{"formula": "yttrium aluminum garnet (Y₃Al₅O₁₂)", "case": "Ce_{Al}, site 16a, first coordination shell 6 × O, average site–O distance 1.92 Å", "xc": "DFT-r2SCAN", "Bader charge of the Ce atom in charge state +1 [e]": 2.37, "Bader charge of the Ce atom in charge state 0 [e]": 2.08}
{"formula": "Aurivillius-phase SrBi₂Ta₂O₉", "sg": "Cmc2₁", "case": "Ce_{Ta}", "xc": "DFT-r2SCAN", "Bader charge of the Ce atom in charge state +1 [e]": 2.38, "Bader charge of the Ce atom in charge state -1 [e]": 2.38}